| formula | space group | system | method | remark | mean Fermi velocity [10⁵ m/s] |
|---|---|---|---|---|---|
| BaSbAs | P3m1 | - | WC | doubtful | 6.197 |
| ordered In<sub>0.5</sub>Al<sub>0.5</sub>Sb | P4/mmm | - | BEEF-vdW | doubtful | 8.073 |
| HfSi | P6<sub>3</sub>/mmc | - | r2SCAN+SOC | doubtful | 5.005 |
| BaSrPdZn | R3m | on the lattice of BaSrPdAl | rev-vdW-DF2 | doubtful | 3.078 |
| Al<sub>2</sub>InZr | P4/mmm | - | r2SCAN-L | doubtful | 6.197 |
| CuAg | P4/nmm | - | r²SCAN | doubtful | 10.32 |
| Nb2MoZn | P4/mmm | -2.25% uniaxial strain along [110] | PBEsol | doubtful | 4.237 |
| GaRe<sub>3</sub> | Fm-3m | - | HSE06 | doubtful | 3.827 |